First-principles data

Compound, Symmetry, Case, Method, Remark, Work function [eV]
Ir5Rh4, #71, "(001)-oriented surface, 17.1 Å film", HSE06, -, 5.59
YAuSi, -, "(001) slab, about 12 Å thick (on the ordered crystal's own axes)", r2SCAN, -, 3.09
Fe5Pt2PdNi2, #47, "(110)-oriented surface, 6.4 Å film", HSE12s, -, 4.63
Rh2AgSn2, -, "(100) slab, about 11 Å thick (on the ordered crystal's own axes)", r2SCAN, -, 4.47
In3AlSb4, #12, "(100)-oriented surface, 7.0 Å film", r2SCAN, doubtful, 4.16
Ir3Rh, #221, "(111)-oriented surface, 17.6 Å film", r2SCAN, -, 5.42
Ag4SnSb, #123, "(101)-oriented surface, 13.6 Å film", HSE06, -, 4.34
ZrMoSi, #62, "(100)-oriented surface, 3.5 Å film", r2SCAN, -, 3.18
Sr2Mg6Zn3, P-62m, "(10-10) surface, 14.7 Å film", HSE06, -, 3.20
PtTe, #194, "(10-10)-oriented surface, 14.6 Å film", r2SCAN, -, 4.79
NbNi2, -, "(001) film, about 11 Å thick (on the ordered crystal's own axes)", HSE06, -, 4.61
Rh8Ni, #139, "(110)-oriented surface, 5.6 Å film", PBEsol, -, 5.12
CoCu5Al4, #12, "(010)-oriented surface, 4.0 Å film", r2SCAN, -, 4.62
PdAu2Zn6, #12, "(001)-oriented surface, 7.8 Å film", PBEsol, -, 4.67
Ca3AuIn3Ge2, #189, "(10-10)-oriented surface, 6.3 Å film", r2SCAN+SOC, -, 3.50
TiRuAgAl, #119, "(100)-oriented surface, 3.7 Å film", r2SCAN+rVV10, doubtful, 3.77